Formula; Space group; Functional; Result
AgRu2(P2O7)2; P-1; DFT-HSE06; calculated lowest direct bandgap 0.22 eV
olivine MnFeSiO4; -; DFT-HSE06; calculated lowest direct bandgap 3.29 eV
K4(CO3)2·3H2O; C2/c; r²SCAN+rVV10; calculated lowest direct bandgap 4.95 eV
magnesium sulfide (MgS); P63mc; DFT-HSE06; "calculated lowest direct bandgap 4.53 eV; calculated fundamental gap including spin–orbit effects 4.52 eV"